Computed values

Within r2SCAN+rVV10, Hf0.5Zr0.5O2:Ge (Pca2₁, Ge on 6.25% of cation sites) ((001) film, 0% epitaxial strain, one Hf15Zr15Ge2O64 SQS supercell) is found to have an effective coordination number of Ge of 5.6, a mean bond length of Ge of 1.922 Å, an effective coordination number of Hf of 6.5, a mean bond length of Hf of 2.120 Å, an effective coordination number of Zr of 6.6 and a mean bond length of Zr of 2.138 Å.